{"formula": "Mo1 Si8 Ti3", "sg": "No. 10", "xc": "DFT (PBE)", "density [g/cm³]": 4.542, "mean distance to the nearest neighbour [Å]": 2.621, "lattice constant a [Å]": 4.683, "lattice constant b [Å]": 4.548, "lattice constant c [Å]": 7.974, "β of the conventional cell [°]": 91.76}